Calculated properties

Formula  Functional  ZPE correction (permeation TS minus free-gas reference) [eV]
one NH3 molecule on free-standing monolayer h-BN with a triangular nine-atom hole (six B and three N) whose 9 rim atoms each carry one H  r2SCAN+rVV10  0.054